With ωB97M-V//ωB97X-D3(BJ), we obtain for gaseous SnCl3(O2CH) (name: trichloro(formato)tin) a change in the cation's energy on relaxing from the neutral's geometry (the cation is rearranged) of -1.17 eV and a change in the anion's energy on relaxing from the neutral's geometry of -1.42 eV.

Calculations on gaseous Te(tBu) (name: (tert-butyl)tellurium) with ωB97M-V//ωB97X-D3(BJ) yield a change in the cation's energy on relaxing from the neutral's geometry of -0.04 eV and a change in the anion's energy on relaxing from the neutral's geometry of -0.04 eV.

With ωB97M-V//ωB97X-D3(BJ), we obtain for gaseous YCl2 (name: yttrium dichloride) a change in the cation's energy on relaxing from the neutral's geometry of -0.10 eV and a change in the anion's energy on relaxing from the neutral's geometry of -0.16 eV.

With ωB97M-V//ωB97X-D3(BJ), we obtain for gaseous CrO2F (name: fluorodioxochromium) a change in the cation's energy on relaxing from the neutral's geometry of -0.38 eV and a change in the anion's energy on relaxing from the neutral's geometry of -0.45 eV.

Calculations on gaseous V(SH) (name: (sulfanyl)vanadium) with ωB97M-V//ωB97X-D3(BJ) yield a change in the cation's energy on relaxing from the neutral's geometry of -0.04 eV.

With ωB97M-V//ωB97X-D3(BJ), we obtain for gaseous TiCl(NH2)3 (name: triamidochlorotitanium) a change in the cation's energy on relaxing from the neutral's geometry of -1.00 eV and a change in the anion's energy on relaxing from the neutral's geometry of -0.85 eV.

With ωB97M-V//ωB97X-D3(BJ), we obtain for gaseous GeF(OH)3 (name: fluorotrihydroxygermane) a change in the cation's energy on relaxing from the neutral's geometry of -0.98 eV.

Calculations on gaseous c-C4F8O (name: octafluorotetrahydrofuran) with ωB97M-V//ωB97X-D3(BJ) yield a change in the cation's energy on relaxing from the neutral's geometry of -0.88 eV.

Calculations on gaseous IrCp(CO)(OH2) (name: aqua(carbonyl)(cyclopentadienyl)iridium) with ωB97M-V//ωB97X-D3(BJ) yield a change in the cation's energy on relaxing from the neutral's geometry of -0.28 eV and a change in the anion's energy on relaxing from the neutral's geometry (the anion is in loosely held pieces) of -1.07 eV.

Calculations on gaseous (CH2SiCl2)2 (name: 1,1,3,3-tetrachloro-1,3-disilacyclobutane) with ωB97M-V//ωB97X-D3(BJ) yield a change in the cation's energy on relaxing from the neutral's geometry of -0.56 eV.

With ωB97M-V//ωB97X-D3(BJ), we obtain for gaseous Rh(allyl)3 (name: tris(allyl)rhodium) a change in the cation's energy on relaxing from the neutral's geometry of -0.68 eV.

Calculations on gaseous Ta(O)H2 (name: dihydridooxotantalum) with ωB97M-V//ωB97X-D3(BJ) yield a change in the cation's energy on relaxing from the neutral's geometry of -0.36 eV.

With ωB97M-V//ωB97X-D3(BJ), we obtain for gaseous TaO2H (name: hydridodioxotantalum) a change in the cation's energy on relaxing from the neutral's geometry (the cation is rearranged) of -2.90 eV and a change in the anion's energy on relaxing from the neutral's geometry of -0.13 eV.

Calculations on gaseous Si(OMe)3(StBu) (name: (tert-butanethiolato)trimethoxysilane) with ωB97M-V//ωB97X-D3(BJ) yield a change in the cation's energy on relaxing from the neutral's geometry of -0.53 eV.

Calculations on gaseous GaMe(NEt2) (name: (diethylamido)(methyl)gallium) with ωB97M-V//ωB97X-D3(BJ) yield a change in the cation's energy on relaxing from the neutral's geometry of -1.46 eV and a change in the anion's energy on relaxing from the neutral's geometry of -0.52 eV.

Calculations on gaseous [TaF5]2 (name: tantalum pentafluoride dimer) with ωB97M-V//ωB97X-D3(BJ) yield a change in the cation's energy on relaxing from the neutral's geometry of -1.98 eV and a change in the anion's energy on relaxing from the neutral's geometry of -0.89 eV.

With ωB97M-V//ωB97X-D3(BJ), we obtain for gaseous AlCl2(NiPr2) (name: dichloro(diisopropylamido)aluminium) a change in the cation's energy on relaxing from the neutral's geometry of -0.60 eV.

Calculations on gaseous HfFCl2 (name: dichlorofluorohafnium) with ωB97M-V//ωB97X-D3(BJ) yield a change in the cation's energy on relaxing from the neutral's geometry of -0.27 eV and a change in the anion's energy on relaxing from the neutral's geometry of -0.05 eV.

With ωB97M-V//ωB97X-D3(BJ), we obtain for gaseous Ni(C2H4)(CO)3 (name: tricarbonyl(ethylene)nickel) a change in the cation's energy on relaxing from the neutral's geometry of -0.52 eV.

With ωB97M-V//ωB97X-D3(BJ), we obtain for gaseous POF3 (name: phosphoryl fluoride) a change in the cation's energy on relaxing from the neutral's geometry of -0.90 eV.

Calculations on gaseous Ag(Me-amd) (name: (N,N'-dimethylacetamidinato)silver) with ωB97M-V//ωB97X-D3(BJ) yield a change in the cation's energy on relaxing from the neutral's geometry of -0.16 eV and a change in the anion's energy on relaxing from the neutral's geometry (the anion is rearranged) of -0.36 eV.

Calculations on gaseous ZrCpBr3 (name: tribromo(cyclopentadienyl)zirconium) with ωB97M-V//ωB97X-D3(BJ) yield a change in the cation's energy on relaxing from the neutral's geometry of -0.35 eV and a change in the anion's energy on relaxing from the neutral's geometry of -0.43 eV.

With ωB97M-V//ωB97X-D3(BJ), we obtain for gaseous Si(CF3)F (name: fluoro(trifluoromethyl)silicon) a change in the cation's energy on relaxing from the neutral's geometry of -0.58 eV and a change in the anion's energy on relaxing from the neutral's geometry of -0.18 eV.

Calculations on gaseous CuMe2 (name: dimethylcopper) with ωB97M-V//ωB97X-D3(BJ) (remark: spin-contaminated) yield a change in the cation's energy on relaxing from the neutral's geometry (the cation is rearranged) of -2.35 eV.